DFT results

crystal	symmetry	functional	density of states within about 0.4 eV of the Fermi level [states/eV per atom]
WMoSi4	C2/m	PBE	0.118